formula & space group & case & theory & remark & theoretical band gap [eV] \\
\hline
Ga2Mg5Bi & I4/mmm & - & HSE06 & - & 0.00 \\
CsCuF3 & P4/mbm & (1 0 0) slab, thickness t = 12.9 Å & r2SCAN & doubtful & 0.84 \\
Co2Pd2Ni & I4mm & (1 1 0) slab, thickness t = 7.4 Å & HSEsol & - & 0.00 \\
Sr6Te4SSe & C2/m & - & HSE12s & - & 2.45 \\
Sc2Cu2Zn3 & C2/m & (1 0 0) slab, thickness t = 8.3 Å & vdW-DF3-opt1 & - & 0.00 \\
WCoNi2 & I4/mmm & (1 0 0) slab, thickness t = 3.5 Å & r2SCAN & - & 0.00 \\
Ag3Cu & - & (110)-oriented film, roughly 8 Å in thickness, a {100} face of the cubic parent, outermost silver substituted with cadmium & HSE12s & - & 0.00 \\
ZrCoCuSi2 & F222 & - & PBEsol+DMFT & - & 0.00 \\